Calculated properties

Q: What does r2SCAN on r2SCAN+rVV10 geometries give for intact adsorbed SiH2I2 on pristine β-Si3N4(0001) (at a coverage of 0.67/nm²) (remark: the surface is metastable, as it has a lower form; at best metastable, as a reacted form is lower)?
A: The adsorption-induced vacuum level shift ΔE_vac (relative to the surface without adsorbate) is -1.10 eV.

Task: estimate the r2SCAN on r2SCAN+rVV10 geometries result for intact adsorbed MoCl5 on α-cristobalite SiO2(101) with 2.4 OSiMe3 and 2.4 OH per nm² (coverage 0.61 per nm²) (remark: one of several forms of this termination).
Answer: adsorption-induced vacuum level shift ΔE_vac (relative to the surface without adsorbate) 0.35 eV

Q: What does r2SCAN on r2SCAN+rVV10 geometries give for reacted HfCl4 (split into Cl3Hf (on Ga and O) and Cl (on Ga)) on pristine β-Ga2O3(010) (at a coverage of 0.73/nm²) (remark: the surface is metastable, as it has a lower form; other products may be lower)?
A: The adsorption-induced vacuum level shift ΔE_vac (relative to the surface without adsorbate) is 0.59 eV.

Task: estimate the r2SCAN on r2SCAN+rVV10 geometries result for intact adsorbed NH on amorphous HfO2 with 6.7 OH groups/nm² (at a coverage of 0.84/nm²) (remark: one small patch, and a learned potential made the glass; a bond of the surface opens).
Answer: adsorption-induced vacuum level shift ΔE_vac (relative to the surface without adsorbate) -0.07 eV